Computed values

gaseous NbPhCl4 (name: tetrachloro(phenyl)niobium) was studied in binary-encounter-Bethe (BEB) theory on Hartree-Fock orbitals with an ωB97M-V threshold (remark: not checked against measurements), where its ⟨σ_ion v⟩ for Maxwellian electrons at kT_e = 2 eV equals 5.8e-16 m³/s, its ⟨σ_ion v⟩ for Maxwellian electrons at kT_e = 3 eV equals 4.9e-15 m³/s, its ⟨σ_ion v⟩ for Maxwellian electrons at kT_e = 5 eV equals 3.4e-14 m³/s and its ⟨σ_ion v⟩ for Maxwellian electrons at kT_e = 10 eV equals 1.8e-13 m³/s.

F bound to the Ti vacancy in cubic TiC in Fm-3m, cubic (F next to 5 Ti and 2 C, host C displaced off the lattice sites, including the vacancy's formation, F taken from HF with release of H2, removed Ti referred to the pure element) was studied in PBEsol on rescaled r²SCAN geometries (remark: not checked against measurements), where its energy of solution ΔE_sol (ZPE not included) equals 4.28 eV and its heat of solution with the ZPE correction calculated in r2SCAN equals 4.22 eV.

the reactant complex of the protolysis reaction WOF4 + CH3C(O)OH → WO(CH3C(O)O)F3 + HF in the gas phase (singlet) was studied in ωB97X-D3(BJ), where its entropy relative to the separated reactants at 298 K and 1 bar equals -156.7 J/(mol K) and its q_Hirshfeld (first reactant fragment) equals -0.18 e.

Al replacing Si neighboring Mg replacing Si in low quartz (SiO2) (in its lowest form at each charge) was studied in r2SCAN meta-GGA (remark: the pair may not be bound; the supercell may bias an open shell's anisotropy; not checked against measurements), where its sensitivity of the defect formation energy to biaxial tensile strain in the (001) plane, charge state -2, electron chemical potential at the VBM equals -124 meV/%, its strain derivative of the defect formation energy for uniaxial stress along [100] (tensile strain positive), charge state -2, EF at the VBM, minimum over defect orientations equals -77 meV/% and its strain coefficient of the formation energy (tension positive) for uniaxial loading along [100] with free lateral relaxation, most positive over orientations, charge -2, Fermi level at EV equals -24 meV/%.

Within r²SCAN ΔSCF on r²SCAN+rVV10 geometries, a C atom (bonded to F and 2 C; one of 2 alike) of intact adsorbed hexafluorobutadiene on Si0.5Ge0.5(100)-p(2×2) (clean, asymmetric-dimer model) (coverage 0.82 per nm²) (remark: not checked against measurements; one random arrangement of the alloy; less sure, as electrons probably drifted into a level that the hole pulls down) is found to have a core-level C 1s binding-energy shift relative to C bonded to 2 C and F in gaseous C4F6 of -2.29 eV and a final-state (screening) part of the C 1s shift (relative to C bonded to 2 C and F in gaseous C4F6) of -2.16 eV.

A substitutional Be atom neighboring a substitutional Ge atom in cubic diamond (C) (charge -1, spin 1/2, about C3v symmetry, nucleus: Ge with 3 C at 1.80 Å and 1 Be at 1.88 Å, part of the defect and with the most spin) was studied in PBEsol on HSE06 geometries (remark: the isotropic part lacks core polarization), where its isotropic ⁷³Ge hyperfine constant equals -250 MHz and its uniaxial part (A∥ − A_iso)/2 of the Ge-73 hyperfine tensor equals -23.6 MHz.

A surface Si atom (bonded to 3 Co and 3 Si, and to Si of the adsorbate; level with the adsorbate-free surface's top heavy atom) beside intact adsorbed SiI4 on adsorbate-free (111) surface of CoSi2 with Si/Co/Si as its top three atomic layers (coverage 0.91 per nm²) was studied in r²SCAN on r²SCAN+rVV10 geometries (remark: at best metastable, as a reacted form is lower), where its atoms-in-molecules (AIM) charge on Si in the ground state equals 0.49 e and its final-state Bader charge of Si, including the core-hole charge equals -0.58 e.

Within r2SCAN meta-GGA, Cr replacing Cd in cubic CdTe (net spin 3 μB at charge +1 and 4 μB at charge 0) (remark: from an extrapolated curve; such barriers missed their lab check, and real ones can be far lower) is found to have a classical thermal barrier for electron capture from the 1D configuration-coordinate model, starting charge state +1 of 0.98 eV and a classical hole capture barrier at charge 0 from the configuration coordinate diagram of 0.01 eV.